At the r2SCAN+U level, Cu4FeGa3Rh2O11 (P3m1) shows a modulus of elasticity in tension of 146 GPa. According to r2SCAN+U, Mg10Mn2V3O15 (Cm) has a modulus of elasticity in tension of 285 GPa.